Calculated properties

Compound & System & Theory & Remark & BE(Pd 3d5/2) relative to the Fermi edge with single-line experimental calibration [eV] & Binding energy offset of the palladium 3d5/2 photoemission peak from the substrate's own peak [eV] & Pd 3d5/2 CLS in the initial-state approximation, relative to the substrate peak [eV] & Relaxation contribution to the Pd 3d5/2 chemical shift with respect to the substrate peak [eV] \\
\hline
pristine Pd(111) & surface Pd atom (bonded to H and 9 Pd, and to Si of the adsorbate; 0.1 Å above the adsorbate-free surface's top heavy atom) beside reacted SiH2I2 (split into SiH (on Pd), H (on Pd) and 2 × I (on Pd)), areal coverage of 0.95 per square nanometer & r²SCAN ΔSCF on r²SCAN+rVV10 geometries & its lab check passed, but had no case like this; other products may be lower & 336.07 & 0.99 & 0.41 & 0.58 \\